Computed values

Task: estimate the LAK result for a sheet of MoTe2 (+4% biaxial strain in its plane).
Answer: strain energy E_s 34.26 meV per atom and average in-plane stress σ_2D (+ tensile, − compressive) 3.464 N/m

Task: estimate the SevenNet-l3i5+D3(BJ) (machine-learned potential) result for a freestanding sheet of MoS2Se2W (in-plane ε_xx = ε_yy = +0.75%).
Answer: strain energy E_s 1.464 meV per atom and average in-plane stress σ_2D (+ tensile, − compressive) 1.034 N/m

Q: What does MACE-MPA-0+D3(BJ) (machine-learned potential) give for Cs2O12SrV4 in P4/mmm (ε_[001] = +1.5%, uniaxial)?
A: The strain energy E_s is 0.813 meV per atom and the σ_uniaxial (tensile > 0) is 0.890 GPa.

Task: estimate the r2SCAN+D3(BJ) result for AlAs4Ga3 in P-4m2 (biaxially strained by +1% in the (001) plane).
Answer: strain energy E_s 1.727 meV per atom and average in-plane stress (σ_xx + σ_yy)/2 (tensile > 0) 1.213 GPa

Q: What does GGA-PBEsol give for Al8P4Sb3As in R3m (-4.5% biaxial strain in the (0001) plane)?
A: The strain energy E_s is 47.06 meV per atom and the average in-plane stress (σ_xx + σ_yy)/2 (tensile > 0) is -7.133 GPa.

Task: estimate the GFN1-xTB (tight binding) result for a freestanding sheet of lead(II) selenide (in-plane ε_xx = ε_yy = +1.2%).
Answer: strain energy E_s 3.824 meV per atom and average in-plane stress σ_2D (+ tensile, − compressive) 1.183 N/m

Q: What does PET-OMAD-S (machine-learned potential) give for GePt2SiTi2 in P-4m2 (ε_[100] = -1.2%, uniaxial)?
A: The strain energy E_s is 1.332 meV per atom and the σ_uniaxial (tensile > 0) is -2.114 GPa.

Task: estimate the GGA-PBE result for monoclinic Li2ZrO3 in C2/c (-1.5% biaxial strain in the (001) plane).
Answer: strain energy E_s 3.555 meV per atom and average in-plane stress (σ_xx + σ_yy)/2 (tensile > 0) -3.360 GPa